HSE06 on r2SCAN geometries gives Sn on Si's site at the C core of the Lomer edge dislocation in SiC (F-43m) (Burgers vector 1/2⟨110⟩, line along ⟨110⟩, glide plane (001), core structure: 5/7 ring, one defect per 12.3 Å of line) (remark: the same calculation in r2SCAN missed its lab check in Si; the crystal between the cell's cores is strongly sheared) a dislocation binding energy of the defect with charge 0, positive if attractive of 1.96 eV.